compound  case  theory  remark  result
polar orthorhombic (Pca21) HfO2 with Li on 6.25% of the cation sites and compensating vacancies on 4.69% of the O sites  stress-free, one quasi-random Hf30Li2O61 cell, single domain, axis 1 the long one and 3 along the polarization as counted from fluorite  r2SCAN+rVV10  not checked against measurements  elastic constant C11 306 GPa; elastic constant C22 384 GPa; elastic constant C33 400 GPa; elastic constant C23 130 GPa; elastic constant C13 105 GPa; elastic constant C12 137 GPa
polar orthorhombic (Pca21) ZrO2 with Y on 6.25% of the cation sites and Cl on 3.12% of the anion sites  stress-free, one quasi-random Zr30Y2O62Cl2 cell, single domain, axis 1 the long one and 3 along the polarization as counted from fluorite  DFT (r2SCAN)  not checked against measurements  elastic constant C11 325 GPa; elastic constant C22 347 GPa; elastic constant C33 339 GPa; elastic constant C23 110 GPa; elastic constant C13 88 GPa; elastic constant C12 123 GPa
polar Pca2₁ HfO2 with cation-site fractions of 6.25% Si and 6.25% Ti  stress-free, one quasi-random Hf28Si2Ti2O64 cell, single domain, axis 1 the long one and 3 along the polarization as counted from fluorite  DFT (PBEsol)  not checked against measurements; the polar phase is strongly distorted  elastic constant C11 241 GPa; elastic constant C22 374 GPa; elastic constant C33 348 GPa; elastic constant C23 136 GPa; elastic constant C13 59 GPa; elastic constant C12 122 GPa
polar orthorhombic (Pca21) Hf0.5Zr0.5O2 with Ga on 3.12% of the cation sites and P on 3.12% of the cation sites  stress-free, one quasi-random Hf15Zr15GaPO64 cell, single domain, axis 1 the long one and 3 along the polarization as counted from fluorite  DFT-LDA  not checked against measurements  elastic constant C11 358 GPa; elastic constant C22 367 GPa; elastic constant C33 369 GPa; elastic constant C23 135 GPa; elastic constant C13 123 GPa; elastic constant C12 144 GPa
HfO2:S in the polar Pca21 orthorhombic phase, 3.12% anion-site substitution  stress-free, Hf32O62S2 cell, single domain, axis 1 the long one and 3 along the polarization as counted from fluorite  r2SCAN+rVV10  not checked against measurements  elastic constant C11 404 GPa; elastic constant C22 385 GPa; elastic constant C33 368 GPa; elastic constant C23 131 GPa; elastic constant C13 116 GPa; elastic constant C12 165 GPa
ZrO2 (Pca2₁) doped with Sn at 6.25% of the cation sublattice  (111) film at +2% biaxial strain, one quasi-random Zr30Sn2O64 cell, single domain, axis 1 the long one and 3 along the polarization as counted from fluorite  r2SCAN+rVV10  not checked against measurements  elastic constant C11 247 GPa; elastic constant C22 357 GPa; elastic constant C33 358 GPa; elastic constant C23 107 GPa; elastic constant C13 56 GPa; elastic constant C12 83 GPa
wurtzite ZnO with Y on 12.5% of the cation sites and compensating vacancies on 6.25% of the cation sites  stress-free, one quasi-random Zn39Y6O48 cell, single domain  DFT (r2SCAN)  not checked against measurements  elastic constant C11 160 GPa; elastic constant C12 97 GPa; elastic constant C13 85 GPa; elastic constant C33 181 GPa; elastic constant C44 32 GPa
polar orthorhombic (Pca21) Hf0.5Zr0.5O2 with Si on 3.12% of the cation sites and Ce on 3.12% of the cation sites  stress-free, one quasi-random Hf15Zr15SiCeO64 cell, single domain, axis 1 the long one and 3 along the polarization as counted from fluorite  r2SCAN+rVV10  not checked against measurements  elastic constant C11 381 GPa; elastic constant C22 385 GPa; elastic constant C33 369 GPa; elastic constant C23 131 GPa; elastic constant C13 115 GPa; elastic constant C12 150 GPa